[r2SCAN-D4/SMD//B3LYP-D4] Si-Si bond scission by HF(aq) in SiH₂(OH)-Si(SiH₃)₂GeH₃ (a molecular model of SiGe), 3 further explicit waters, etchant at 1 mol/L, an alternative to the lowest path found, associative path (remark: this method missed its lab check): overall free-energy barrier ΔG‡ (25 °C, largest climb from the reactants or any earlier minimum) = 62.3 kJ/mol
[ωB97M-V/SMD//B3LYP-D4] Si–Si cleavage step in silicon wet etching by aqueous HF₂⁻ with NH₄⁺ (cluster model Si(SiH₃)₂(OH)-SiH₃), 3 further explicit waters, etchant at 1 mol/L, its parts already together, associative path (remark: this method missed its lab check): overall free-energy barrier ΔG‡ (25 °C, largest climb from the reactants or any earlier minimum) = 87.5 kJ/mol, log10(k_Eyring/s⁻¹) per bond at 25 °C with 1 mol/L pre-associated etchant = -2.5
[PBE0-D3(BJ)/SMD//B3LYP-D4] Si-Si bond cleavage in SiF₃-SiH₃ (a cluster model of silicon) by HF in aqueous solution, 3 further explicit waters, etchant at 1 mol/L, an alternative to the lowest path found, associative path (remark: this method missed its lab check): overall free-energy barrier ΔG‡ (25 °C, largest climb from the reactants or any earlier minimum) = 113.6 kJ/mol
[DLPNO-CCSD(T)/CBS//B3LYP-D4 plus ωB97M-V/SMD solvation] aqueous reaction between the OH⁻ anion and Ge(OH)₃-Cl that breaks the Ge–Cl bond, 3 further explicit waters, etchant at 1 mol/L, an alternative to the lowest path found, associative path (remark: this method missed its lab check): overall free-energy barrier ΔG‡ (25 °C, largest climb from the reactants or any earlier minimum) = 49.7 kJ/mol
[r2SCAN-D4/SMD//B3LYP-D4] Si-Si bond cleavage in Si(SiH₃)₃-SiH₃ (a cluster model of silicon) by HF in aqueous solution, 3 further explicit waters, etchant at 1 mol/L, an alternative to the lowest path found, direct path with no adduct (remark: this method missed its lab check): overall free-energy barrier ΔG‡ (25 °C, largest climb from the reactants or any earlier minimum) = 150.3 kJ/mol
[LC-ωPBE-D3(BJ)/SMD//B3LYP-D4] aqueous cleavage of the Si-N bond of Si(OH)2-NH in the ring Si(OH)2NH(SiH2NH) (a cluster model of silicon nitride) by HF with H3O⁺, 3 further explicit waters, etchant at 1 mol/L, its parts already together, associative path (remark: this method missed its lab check; ωB97M-V's Si-N barriers are far below those from measured etch rates): ΔG‡ at 25 °C (maximum rise in G from the reactants or any prior on- or off-path minimum) = 15.3 kJ/mol, log10(k_Eyring/s⁻¹) per bond at 25 °C with 1 mol/L pre-associated etchant = 10.1
[LC-ωPBE-D3(BJ)/SMD//B3LYP-D4] the aqueous cleavage of the Si-N bond of Si(OH)2F-NHSiH3 (a cluster model of silicon nitride) by OH⁻, 3 further explicit waters, etchant at 1 mol/L, associative path (remark: this method missed its lab check; ωB97M-V's Si-N barriers are far below those from measured etch rates): overall free-energy barrier ΔG‡ (25 °C, largest climb from the reactants or any earlier minimum) = 51.8 kJ/mol, common logarithm of the transition-state theory (TST) rate per bond per second in 1 molar etchant at 25 °C = 3.7
[DLPNO-CCSD(T)/CBS//B3LYP-D4 plus ωB97M-V/SMD solvation] HF-assisted hydrolysis of the Si–O bond in the SiO₂ cluster model Si(OH)₂F-OSiH₃ in aqueous solution, 3 further explicit waters, etchant at 1 mol/L, associative path (remark: this method missed its lab check): overall free-energy barrier ΔG‡ (25 °C, largest climb from the reactants or any earlier minimum) = 76.5 kJ/mol, common logarithm of the transition-state theory (TST) rate per bond per second in 1 molar etchant at 25 °C = -0.6
[ωB97M-V/SMD//B3LYP-D4] aqueous reaction of HF with Si(NHSiH₃)₂F–NHSiH₃ (a molecular model of silicon nitride) to cleave the Si–N linkage, 3 further explicit waters, etchant at 1 mol/L, associative path (remark: this method missed its lab check; ωB97M-V's Si-N barriers are far below those from measured etch rates): overall free-energy barrier ΔG‡ (25 °C, largest climb from the reactants or any earlier minimum) = 48.0 kJ/mol, common logarithm of the transition-state theory (TST) rate per bond per second in 1 molar etchant at 25 °C = 4.4, base-10 logarithm of the second-order rate constant per bond in L/(mol·s) from the Eyring equation at 25 °C and infinite dilution = 4.4
[r2SCAN-D4/SMD//B3LYP-D4] the aqueous cleavage of the Si-N bond of Si(NH2)3-NH2 (a cluster model of silicon nitride) by water, 3 further explicit waters, in pure water, an alternative to the lowest path found, associative path (remark: this method missed its lab check; ωB97M-V's Si-N barriers are far below those from measured etch rates): overall free-energy barrier ΔG‡ (25 °C, largest climb from the reactants or any earlier minimum) = 64.3 kJ/mol
[LC-ωPBE-D3(BJ)/SMD//B3LYP-D4] the aqueous cleavage of the Si-N bond of Si(OH)3-NH2 (a cluster model of silicon nitride) by water (helped by H2SO4), 3 further explicit waters, etchant at 1 mol/L, its parts already together, associative path (remark: this method missed its lab check; ωB97M-V's Si-N barriers are far below those from measured etch rates): ΔG‡ at 25 °C (maximum rise in G from the reactants or any prior on- or off-path minimum) = 34.0 kJ/mol, log10(k_Eyring/s⁻¹) per bond at 25 °C with 1 mol/L pre-associated etchant = 6.8
[PBE0-D3(BJ)/SMD//B3LYP-D4] aqueous cleavage of the Sn-O bond of Sn(CH3)(OH)2-OSn(OH)2CH3 (a cluster model of a tin-oxo resist) by two HF, 3 further explicit waters, etchant at 1 mol/L, its parts already together, a path on which the metal first binds the new group (remark: this method missed its lab check; the metal has fewer neighbors than in many solids, so may react far more easily than its film; the metal may hold too few waters; ωB97M-V's barriers on metals are below measured ones; forms with a further bridge, which can be much lower, were left out): overall free-energy barrier ΔG‡ (25 °C, largest climb from the reactants or any earlier minimum) = 32.5 kJ/mol, log10(k_Eyring/s⁻¹) per bond at 25 °C with 1 mol/L pre-associated etchant = 7.1